Relaxed structures from a DFT study of these cases:
- C on O's site with added H near the interface of amorphous HfO2 on amorphous In3GaZn2O8
- C on O's site near the interface of amorphous HfO2 on amorphous In3GaZn2O8

They can include metastable forms and reference structures, such as a clean host or a free molecule. Learned potentials proposed many of the starting structures, and made any amorphous part.

A periodic cell (CGa10HHf40In30O159Zn20, charge +1), relaxed in r2SCAN:
261
Lattice="11 0 0 0 11 0 0 0 26.6804" pbc="T T T"
In 1.717 9.264 0.246
O 4.346 5.764 0.319
O 5.063 0.019 0.509
Ga 0.832 4.089 0.732
O 3.466 8.28 0.722
In 9.62 1.837 0.931
O 10.5 5.397 0.884
Zn 5.053 1.879 1.089
O 0.405 7.788 1.114
O 6.998 5.314 1.412
Zn 6.9 7.401 1.409
O 7.408 9.667 1.474
O 8.849 7.35 1.578
In 9.612 9.393 1.771
O 0.595 2.617 1.906
O 1.942 5.071 1.949
O 0.701 10.216 1.89
In 1.883 0.955 1.997
In 4.849 9.528 1.958
In 3.644 6.528 2.094
Zn 7.214 0.421 2.29
In 8.881 5.259 2.31
O 9.24 0.407 2.446
Zn 5.909 4.131 2.432
Ga 0.726 6.458 2.393
O 3.577 2.15 2.453
O 6.438 2.291 2.464
O 9.156 3.198 2.723
O 5.374 7.627 2.738
O 3.122 10.416 2.958
Zn 3.022 3.817 3.257
O 2.101 7.335 3.308
O 4.589 5.042 3.446
O 5.764 10.722 3.542
O 10.5 5.911 3.639
In 1.522 9.247 3.688
Zn 4.219 0.858 3.892
Zn 7.751 2.475 3.91
O 10.262 9.086 3.873
In 0.006 3.365 3.955
O 0.725 1.245 4.246
O 7.887 5.62 4.21
In 9.945 0.132 4.469
In 5.75 6.608 4.623
In 9.219 7.371 4.609
O 1.843 3.985 4.739
O 7.277 8.111 4.832
O 7.995 0.703 4.854
In 6.621 9.945 5.303
O 3.561 1.283 5.601
O 6.994 3.118 5.609
O 9.758 3.637 5.585
O 3.817 6.973 5.66
Ga 8.046 4.657 5.829
O 1.827 9.403 5.763
In 2.586 5.318 6.146
In 1.58 0.94 6.202
O 6.308 5.552 6.308
O 4.782 9.688 6.423
O 9.9 7.813 6.518
Ga 3.326 8.516 6.534
O 10.603 10.998 6.482
In 7.639 1.451 6.819
Zn 5.442 3.583 6.835
Zn 0.233 9.13 6.941
Ga 4.341 0.391 7.066
O 7.499 10.383 7.163
O 3.767 4.263 7.437
O 0.994 5.516 7.43
O 5.644 1.597 7.49
In 10.645 3.907 7.546
O 8.786 5.175 7.498
O 2.745 0.204 7.946
O 0.848 2.154 7.859
Ga 9.145 6.94 7.91
O 9.047 2.303 8.014
Zn 6.214 6.122 8.101
O 2.741 8.085 8.235
In 10.277 0.602 8.528
O 6.223 4.151 8.677
O 7.531 7.505 8.659
O 0.37 9.759 8.83
Zn 1.443 6.679 8.965
In 6.983 9.542 8.983
Zn 2.213 1.85 9.214
O 10.398 7.017 9.266
Zn 5.612 1.446 9.541
In 8.056 3.664 9.465
In 4.234 4.464 9.502
O 5.172 10.517 9.515
In 2.467 9.722 9.558
O 10.159 4.246 9.712
O 8.94 10.095 9.696
O 3.987 2.428 9.799
O 5.241 6.437 9.795
O 7.356 1.831 10.186
O 2.624 5.679 10.269
Ga 10.432 8.809 10.251
O 10.32 1.286 10.513
O 2.187 0.455 10.686
O 1.237 8.087 10.718
Ga 9.832 5.939 10.786
O 8.082 5.244 10.903
In 7.027 6.992 10.958
O 6.605 9.001 11.101
In 8.507 0.517 11.228
O 1.746 3.018 11.158
In 3.815 7.161 11.164
O 9.163 7.691 11.331
In 10.717 3.147 11.404
O 3.561 9.152 11.431
Ga 5.166 10.114 11.494
In 3.499 1.886 11.841
Zn 0.689 0.456 11.884
O 5.302 0.866 12.105
O 4.149 4.051 12.062
O 10.732 9.774 12.088
H 6.858 2.688 12.216
In 2.122 4.787 12.19
O 10.923 5.259 12.161
O 5.494 6.704 12.542
In 1.283 8.364 12.789
O 7.949 10.681 12.973
O 10.705 1.778 13.06
O 2.642 6.636 13.148
In 9.09 8.838 13.111
Ga 5.196 4.997 13.194
C 7.081 2.675 13.281
O 2.446 0.963 13.48
O 5.19 9.924 13.611
Zn 9.008 2.635 13.726
O 6.545 3.897 13.861
O 10.676 7.513 13.867
Zn 5.881 8.141 13.932
O 1.249 3.942 14.013
O 7.715 7.742 14.102
Hf 6.399 0.588 14.155
Zn 3.383 10.395 14.269
Hf 10.963 5.59 14.392
O 9.319 4.471 14.507
O 2.283 8.749 14.626
Hf 1.11 2.009 14.659
O 4.436 5.291 14.893
O 5.077 1.999 15.152
Hf 3.185 6.985 15.272
O 8.054 0.4 15.424
O 0.638 10.875 15.352
Zn 9.882 0.306 15.597
O 10.272 2.293 15.614
Zn 8.277 6.743 15.575
O 4.912 7.997 15.646
O 1.511 5.957 15.81
Hf 5.74 3.904 15.855
O 2.356 2.318 16.223
O 3.178 10.673 16.247
O 5.866 10.864 16.239
O 9.987 6.003 16.283
O 7.421 2.813 16.441
O 6.963 5.453 16.381
Hf 9.231 3.883 16.508
Hf 1.495 9.667 16.738
Hf 4.299 1.197 16.865
O 7.629 7.994 17.043
Hf 5.799 8.994 17.168
Hf 7.681 0.951 17.346
O 2.537 7.855 17.263
O 4.513 3.481 17.377
O 10.822 8.321 17.387
O 0.129 4.087 17.542
Hf 0.643 6.431 17.643
O 9.499 10.722 17.578
Hf 2.041 3.324 17.898
O 8.622 4.688 18.25
O 9.222 2.092 18.254
Hf 7.066 6.073 18.338
Hf 9.043 8.829 18.326
O 5.89 1.324 18.355
O 5.327 7.438 18.421
O 4.488 9.934 18.527
O 7.242 10.082 18.539
O 1.311 10.68 18.47
O 3.338 1.884 18.69
O 2.163 5.204 18.694
O 0.882 2.157 19.115
Hf 10.482 0.596 19.233
O 5.964 4.844 19.297
Hf 10.063 3.692 19.45
Hf 3.635 8.168 19.398
Hf 5.207 3.04 19.472
O 10.687 5.879 19.486
O 8.366 7.224 19.476
O 1.503 7.744 19.733
O 10.005 9.546 19.966
Hf 2.497 0.692 20.115
Hf 5.888 10.726 20.053
O 6.809 2.49 20.512
Hf 1.532 5.796 20.629
O 3.635 6.578 20.647
O 4.51 1.063 20.747
O 9.823 1.956 20.706
O 8.728 4.511 20.742
O 2.719 9.728 20.747
O 5.076 9.05 20.912
O 0.63 0.203 21.002
O 0.491 4.008 21.037
O 4.258 3.721 21.146
Hf 9.296 6.362 21.139
Hf 0.701 9.092 21.186
O 7.315 10.689 21.4
O 2.289 1.944 21.731
O 0.099 7.001 21.86
Hf 7.49 3.51 22.009
Hf 0.306 2.159 22.098
O 8.028 7.626 22.081
Hf 4.388 5.52 22.238
O 6.404 5.226 22.373
O 2.252 5.658 22.529
Hf 3.891 9.158 22.604
Hf 4.145 2.169 22.664
Hf 8.2 9.541 22.661
O 1.949 8.584 22.819
O 10.217 9.414 22.777
O 4.191 0.051 23.119
O 8.853 5.378 23.082
O 6.187 2.381 23.257
O 8.911 2.621 23.272
O 4.785 7.391 23.276
O 4.028 4.069 23.631
O 0.604 0.683 23.72
O 0.443 3.266 23.818
Hf 7.262 6.603 23.803
Hf 1.347 6.881 23.826
O 8.617 10.929 24.24
O 7.272 8.66 24.258
Hf 9.727 4.213 24.542
O 3.213 1.848 24.561
Hf 7.528 1.709 24.671
Hf 10.505 10.256 24.679
O 6.131 0.197 24.914
O 10.925 5.92 24.891
O 3.726 9.216 24.859
O 5.753 5.805 24.985
O 2.796 6.318 25.05
O 0.577 8.51 25.23
Hf 4.125 0.134 25.266
Hf 1.178 1.896 25.272
O 8.043 3.517 25.484
O 8.399 6.277 25.491
Hf 3.856 4.328 25.602
Hf 4.484 7.396 25.588
Hf 7.278 9.905 26.076
O 10.844 0.564 26.193
O 10.6 3.123 26.192
O 9.284 9.158 26.208
O 2.169 3.513 26.28
Zn 6.755 4.692 26.292
Hf 10.028 7.121 26.345
O 5.282 3.162 26.365
O 2.385 0.329 26.513
O 6.038 8.303 26.548
O 7.931 0.965 26.622

A periodic cell (CGa10HHf40In30O159Zn20, net moment 1 μB), relaxed in r2SCAN:
261
Lattice="11 0 0 0 11 0 0 0 26.6804" pbc="T T T"
O 4.363 5.723 0.324
In 1.73 9.238 0.26
O 5.086 10.978 0.474
Ga 0.835 4.072 0.734
O 3.481 8.246 0.714
In 9.626 1.826 0.936
O 10.497 5.374 0.896
Zn 5.075 1.844 1.047
O 0.429 7.748 1.118
O 7.003 5.293 1.43
Zn 6.914 7.386 1.411
O 7.41 9.643 1.474
O 8.862 7.328 1.585
In 9.618 9.372 1.784
O 0.584 2.597 1.899
In 4.861 9.495 1.938
O 0.702 10.183 1.891
In 1.87 0.934 1.975
O 1.951 5.047 1.957
In 3.663 6.499 2.099
Zn 7.233 0.395 2.296
In 8.885 5.241 2.329
O 9.249 0.386 2.443
O 3.577 2.133 2.384
Zn 5.901 4.096 2.421
Ga 0.741 6.434 2.415
O 6.419 2.252 2.466
O 5.396 7.598 2.745
O 9.148 3.181 2.761
O 3.127 10.393 2.925
Zn 3.012 3.776 3.232
O 2.124 7.308 3.328
O 4.592 5.001 3.466
O 5.761 10.69 3.525
O 10.52 5.856 3.665
In 1.545 9.231 3.715
Zn 4.232 0.861 3.811
Zn 7.726 2.445 3.915
O 10.275 9.052 3.895
In 10.98 3.362 3.988
O 0.694 1.254 4.262
O 7.905 5.57 4.263
In 9.953 0.098 4.484
In 5.795 6.529 4.622
In 9.251 7.343 4.66
O 7.997 0.67 4.846
O 1.866 3.879 4.756
O 7.285 8.034 4.92
In 6.605 9.892 5.27
O 3.515 1.295 5.502
O 7.029 3.087 5.646
O 9.785 3.613 5.709
O 3.904 6.901 5.714
O 1.863 9.323 5.798
Ga 8.104 4.609 5.883
In 2.643 5.239 6.102
In 1.549 1.091 6.217
O 6.343 5.464 6.387
O 10.638 0.022 6.539
O 4.783 9.653 6.476
O 9.953 7.8 6.575
Ga 3.35 8.444 6.55
In 7.663 1.392 6.813
Zn 5.468 3.567 6.842
Ga 4.285 0.394 6.915
Zn 0.273 9.155 6.952
O 7.482 10.322 7.12
O 0.998 5.484 7.333
O 5.617 1.531 7.399
O 3.809 4.249 7.488
O 8.785 5.161 7.635
In 10.659 3.917 7.657
O 2.776 0.32 7.954
O 0.827 2.182 7.966
Zn 6.177 6.308 8.004
Ga 9.235 6.938 7.978
O 8.898 2.212 8.23
O 2.809 8.043 8.292
In 10.323 0.612 8.579
O 7.601 7.484 8.726
Zn 1.511 6.623 8.785
O 6.191 3.743 8.894
In 7.015 9.532 8.946
O 0.452 9.711 8.903
O 10.585 7.071 9.328
Zn 5.659 1.841 9.356
Zn 2.101 1.959 9.432
In 8.131 3.792 9.513
In 2.499 9.864 9.499
In 4.209 4.47 9.56
O 9 10.054 9.559
O 5.337 6.349 9.71
O 10.175 4.279 9.848
O 3.941 2.433 9.937
O 6.521 0.302 10.014
O 2.613 5.748 10.206
Ga 10.321 8.856 10.204
O 4.467 9.446 10.233
O 10.276 1.212 10.589
In 3.834 7.467 10.704
O 2.266 0.464 10.832
Ga 9.911 5.955 10.81
In 6.971 7.054 11.008
In 8.382 0.398 11.104
O 8.065 5.323 11.11
O 2.005 8.369 11.089
O 7.751 2.465 11.215
O 1.595 3.022 11.217
O 6.874 9.072 11.205
O 9.171 7.666 11.267
Ga 5.498 10.345 11.499
Zn 0.659 0.339 11.829
In 10.595 3.041 11.785
In 3.518 1.956 11.991
O 10.726 9.611 11.953
O 3.994 4.137 12.096
In 2.007 4.895 12.098
O 10.925 5.438 12.243
C 8.458 2.809 12.326
O 5.425 1.037 12.368
O 5.144 6.885 12.404
Zn 8.117 4.664 13.011
In 1.217 8.379 12.974
O 8.011 10.714 13.027
In 8.988 8.788 13.058
O 10.854 1.377 13.231
H 8.262 2.137 13.178
Ga 4.913 5.216 13.226
O 5.136 9.854 13.482
O 2.155 6.505 13.553
O 2.652 1.053 13.665
O 6.412 4.364 13.774
O 1.121 3.905 13.945
O 7.615 7.501 13.894
Zn 5.799 8.072 13.918
O 10.555 7.654 14.035
Hf 6.319 0.453 14.233
Zn 3.406 10.411 14.401
O 9.271 4.818 14.506
Hf 0.125 5.72 14.475
Hf 1.168 2.043 14.741
Zn 9.774 0.698 14.781
O 2.259 8.827 14.756
O 4.302 5.364 14.99
O 5.262 2.03 15.092
O 8.036 0.457 15.425
Hf 3.122 7.004 15.44
Zn 8.337 6.764 15.529
O 0.477 10.971 15.453
O 4.897 8.024 15.637
O 10.384 2.457 15.682
Hf 5.855 3.984 15.747
O 1.554 5.849 16.031
O 5.713 10.747 16.07
O 2.474 2.473 16.241
O 3.086 10.821 16.335
O 7.526 2.887 16.359
O 6.988 5.518 16.392
O 10.074 6.065 16.361
Hf 9.291 3.967 16.455
Hf 1.377 9.783 16.726
Hf 4.331 1.313 16.82
O 7.674 8.029 16.976
Hf 5.818 8.977 17.177
Hf 7.823 1.022 17.345
O 4.703 3.497 17.331
O 2.539 7.886 17.346
O 10.835 8.371 17.422
O 0.124 4.125 17.643
O 9.501 10.752 17.669
Hf 0.651 6.496 17.766
Hf 2.007 3.379 17.942
O 8.627 4.685 18.244
O 5.946 1.326 18.255
O 9.24 2.122 18.304
Hf 9.043 8.872 18.317
Hf 7.088 6.067 18.357
O 5.325 7.419 18.398
O 4.511 9.92 18.527
O 7.223 10.094 18.474
O 1.305 10.711 18.518
O 3.379 1.95 18.672
O 2.201 5.208 18.79
O 0.907 2.163 19.152
Hf 10.489 0.596 19.268
Hf 5.253 3.051 19.427
O 5.999 4.872 19.375
Hf 3.614 8.174 19.366
Hf 10.052 3.709 19.471
O 10.679 5.893 19.546
O 8.364 7.246 19.47
O 1.477 7.732 19.743
O 10.014 9.53 19.999
Hf 5.91 10.728 20.024
Hf 2.518 0.705 20.081
O 6.845 2.455 20.468
O 4.535 1.065 20.708
O 9.831 1.967 20.741
Hf 1.533 5.799 20.691
O 3.636 6.63 20.684
O 2.734 9.724 20.724
O 8.714 4.541 20.751
O 5.116 9.068 20.91
O 0.658 0.206 21.026
O 4.303 3.713 21.13
O 0.495 4.016 21.066
Hf 9.296 6.386 21.158
Hf 0.713 9.102 21.198
O 7.359 10.686 21.357
O 2.316 1.952 21.709
O 0.108 7 21.905
Hf 7.492 3.484 21.982
Hf 0.337 2.158 22.099
O 8.014 7.641 22.08
Hf 4.421 5.509 22.218
O 6.431 5.208 22.388
Hf 4.161 2.163 22.643
O 2.281 5.653 22.562
Hf 3.922 9.136 22.579
Hf 8.213 9.555 22.655
O 1.974 8.575 22.815
O 10.227 9.413 22.79
O 4.194 0.038 23.093
O 8.881 5.412 23.093
O 6.198 2.361 23.231
O 8.9 2.638 23.274
O 4.832 7.374 23.274
O 4.05 4.061 23.616
O 0.614 0.678 23.726
O 0.451 3.26 23.82
Hf 7.267 6.607 23.806
Hf 1.359 6.887 23.846
O 8.63 10.943 24.237
O 7.29 8.669 24.259
O 3.225 1.844 24.546
Hf 9.732 4.213 24.54
Hf 7.528 1.714 24.675
Hf 10.51 10.254 24.693
O 3.76 9.193 24.841
O 6.139 0.192 24.891
O 10.942 5.911 24.91
O 5.767 5.788 24.99
O 2.81 6.308 25.062
Hf 4.131 0.116 25.238
O 0.59 8.506 25.235
Hf 1.187 1.89 25.274
O 8.057 3.514 25.494
O 8.403 6.272 25.501
Hf 3.874 4.303 25.59
Hf 4.499 7.375 25.585
Hf 7.276 9.901 26.075
O 10.854 0.561 26.201
O 10.607 3.114 26.184
O 9.289 9.148 26.212
O 5.312 3.127 26.322
O 2.18 3.506 26.278
Zn 6.772 4.692 26.301
Hf 10.034 7.106 26.357
O 2.395 0.302 26.49
O 6.056 8.277 26.541
O 7.93 0.957 26.62

A periodic cell (CGa10HHf40In30O159Zn20, charge +3), relaxed in r2SCAN:
261
Lattice="11 0 0 0 11 0 0 0 26.6804" pbc="T T T"
O 4.396 5.733 0.344
In 1.751 9.239 0.258
O 5.084 0.003 0.517
Ga 0.868 4.073 0.73
O 3.5 8.257 0.745
In 9.661 1.823 0.928
O 10.532 5.377 0.902
Zn 5.064 1.871 1.064
O 0.442 7.769 1.134
O 7.025 5.304 1.429
Zn 6.94 7.396 1.429
O 7.436 9.638 1.48
O 8.89 7.338 1.623
In 9.65 9.386 1.775
O 0.618 2.609 1.913
O 0.737 10.197 1.906
In 1.908 0.941 1.971
O 1.98 5.06 1.952
In 4.883 9.511 1.963
In 3.679 6.516 2.11
Zn 7.233 0.425 2.208
In 8.908 5.241 2.314
O 9.261 0.397 2.442
O 3.591 2.15 2.429
Zn 5.91 4.132 2.429
Ga 0.764 6.439 2.407
O 6.432 2.284 2.461
O 9.18 3.185 2.754
O 5.408 7.616 2.767
O 3.153 10.409 2.967
Zn 3.033 3.805 3.248
O 2.132 7.306 3.361
O 4.609 5.032 3.492
O 5.804 10.722 3.539
O 10.545 5.868 3.656
In 1.575 9.234 3.714
Zn 4.265 0.871 3.834
Zn 7.75 2.439 3.881
O 10.318 9.094 3.896
In 0.013 3.385 3.962
O 7.942 5.62 4.232
O 0.729 1.263 4.251
In 9.976 0.135 4.458
In 5.805 6.602 4.636
In 9.277 7.369 4.592
O 1.861 3.964 4.748
O 8.037 0.698 4.857
O 7.335 8.096 4.86
In 6.668 9.935 5.28
O 3.559 1.309 5.54
O 7.052 3.113 5.594
O 9.824 3.64 5.666
O 3.879 6.997 5.742
Ga 8.117 4.643 5.826
O 1.894 9.449 5.819
In 2.607 5.351 6.083
In 1.588 0.998 6.17
O 6.352 5.527 6.326
O 10.63 0.062 6.526
O 10.065 7.798 6.478
O 4.837 9.717 6.477
Ga 3.383 8.546 6.6
Zn 5.468 3.641 6.719
In 7.683 1.446 6.8
Zn 0.261 9.211 6.936
Ga 4.376 0.449 6.952
O 7.488 10.391 7.151
O 3.731 4.161 7.347
O 1.06 5.614 7.43
O 5.663 1.619 7.468
O 8.85 5.207 7.523
In 10.735 3.997 7.59
O 0.869 2.208 7.872
Ga 9.288 6.983 7.879
O 2.859 0.307 7.992
O 8.964 2.294 8.143
Zn 6.331 6.17 8.107
O 2.909 8.203 8.37
O 7.651 7.535 8.461
In 10.314 0.701 8.582
O 6.218 4.052 8.612
O 0.383 9.813 8.89
Zn 1.505 6.783 8.958
In 7.082 9.458 8.957
Zn 2.366 1.964 9.058
O 10.5 7.176 9.323
Zn 5.791 1.919 9.412
In 8.15 3.921 9.36
In 4.225 4.576 9.353
In 2.379 9.94 9.624
O 8.933 10.202 9.655
O 10.209 4.384 9.76
O 5.343 6.353 9.785
O 3.996 2.55 9.916
O 6.3 0.122 10.032
O 2.682 5.722 10.177
Ga 10.215 8.923 10.195
O 10.149 1.344 10.6
O 7.282 2.516 10.64
O 2.035 0.823 10.689
In 3.898 7.584 10.695
Ga 9.789 6.045 10.803
O 1.796 8.122 10.832
O 6.255 8.707 10.842
O 8.067 5.287 10.99
In 8.216 0.686 11.1
O 3.851 9.712 11.103
O 8.992 7.778 11.242
In 6.903 6.871 11.439
In 10.651 3.126 11.612
Ga 5.531 10.296 11.586
Zn 0.532 0.37 11.78
In 1.813 4.714 11.841
In 3.553 1.842 11.909
O 10.776 9.599 11.91
O 3.759 3.96 12.239
O 10.917 5.812 12.234
Zn 6.504 3.077 12.27
O 5.543 1.224 12.402
O 4.924 6.846 12.534
In 1.193 8.168 12.815
O 7.774 10.518 12.768
In 9.037 8.814 13.078
C 9.038 3.191 13.193
O 10.843 1.302 13.283
O 8.147 2.245 13.282
Ga 4.55 5.194 13.311
O 2.166 6.334 13.514
O 2.663 1 13.572
O 6.149 4.3 13.624
O 5.237 9.989 13.564
O 7.478 7.502 13.678
Zn 5.668 8.117 13.916
O 0.983 3.84 14.104
O 9.183 4.025 14.142
O 10.539 7.739 14.078
Hf 6.46 0.518 14.27
Zn 3.404 10.349 14.33
Hf 0.096 5.663 14.352
O 2.276 8.763 14.588
Zn 9.851 0.475 14.709
Hf 1.256 1.944 14.668
O 5.154 1.955 15.072
O 4.227 5.324 15.139
Zn 8.077 6.743 15.35
O 8.166 0.145 15.368
Hf 3.046 7 15.407
O 0.571 10.988 15.51
O 4.841 8.044 15.636
Hf 5.763 3.876 15.676
O 10.355 2.257 15.827
O 9.704 5.764 15.833
O 1.364 6 15.988
O 5.897 10.832 16.179
O 2.451 2.366 16.252
O 7.443 2.669 16.265
O 7.032 5.316 16.322
O 3.166 10.699 16.29
Hf 9.103 3.904 16.487
H 10.483 1.807 16.675
Hf 1.427 9.736 16.749
Hf 4.347 1.238 16.867
O 7.623 7.932 16.919
Hf 5.785 8.958 17.172
Hf 7.777 0.846 17.293
O 4.723 3.394 17.315
O 2.536 7.861 17.331
O 10.8 8.238 17.386
O 0.079 4.123 17.57
O 9.503 10.673 17.674
Hf 1.966 3.318 17.922
Hf 0.791 6.52 17.873
O 9.212 2.067 18.224
O 8.597 4.646 18.232
O 5.958 1.26 18.331
Hf 7.036 6.034 18.3
Hf 9.03 8.772 18.297
O 5.328 7.388 18.39
O 4.507 9.898 18.523
O 7.228 9.994 18.477
O 1.304 10.647 18.514
O 3.355 1.914 18.691
O 2.22 5.146 18.774
O 0.842 2.105 19.075
Hf 10.459 0.519 19.293
O 5.977 4.836 19.33
Hf 5.249 3.012 19.448
Hf 10.055 3.656 19.447
O 8.328 7.162 19.433
Hf 3.664 8.139 19.434
O 10.688 5.851 19.537
O 1.515 7.654 19.708
O 10.025 9.422 19.972
Hf 5.917 10.702 20.033
Hf 2.516 0.658 20.104
O 6.833 2.445 20.499
O 4.524 1.015 20.725
O 9.822 1.921 20.711
O 8.736 4.488 20.74
Hf 1.546 5.719 20.728
O 3.642 6.565 20.7
O 2.72 9.678 20.735
O 5.095 9.022 20.903
O 0.636 0.151 21.02
O 0.514 3.944 21.026
O 4.3 3.683 21.149
Hf 9.293 6.343 21.143
Hf 0.709 9.042 21.209
O 7.378 10.645 21.343
O 2.3 1.901 21.715
O 0.125 6.952 21.882
Hf 7.506 3.464 22.003
Hf 0.314 2.106 22.114
O 8.033 7.613 22.072
Hf 4.436 5.474 22.255
O 6.445 5.19 22.387
O 2.281 5.603 22.59
Hf 3.919 9.114 22.61
Hf 4.167 2.132 22.657
Hf 8.225 9.522 22.658
O 1.976 8.54 22.823
O 10.241 9.382 22.786
O 4.226 0.009 23.111
O 8.895 5.376 23.084
O 6.211 2.335 23.249
O 8.932 2.598 23.272
O 4.824 7.36 23.288
O 4.067 4.027 23.641
O 0.621 0.653 23.725
O 0.47 3.236 23.812
Hf 7.291 6.582 23.811
Hf 1.38 6.857 23.87
O 8.64 10.91 24.248
O 7.303 8.638 24.262
O 3.23 1.805 24.547
Hf 9.755 4.19 24.539
Hf 7.544 1.691 24.685
Hf 10.525 10.231 24.696
O 6.157 0.17 24.924
O 10.956 5.889 24.917
O 3.75 9.181 24.866
O 5.783 5.78 24.993
O 2.829 6.292 25.089
O 0.605 8.484 25.245
Hf 4.152 0.102 25.262
Hf 1.209 1.875 25.27
O 8.078 3.497 25.49
O 8.426 6.261 25.507
Hf 3.894 4.308 25.611
Hf 4.521 7.37 25.602
Hf 7.308 9.874 26.075
O 10.872 0.545 26.201
O 10.636 3.11 26.192
O 9.314 9.134 26.223
O 5.33 3.134 26.341
O 2.21 3.48 26.288
Zn 6.797 4.682 26.303
Hf 10.059 7.094 26.363
O 2.412 0.301 26.514
O 7.95 0.946 26.646
O 6.07 8.279 26.559
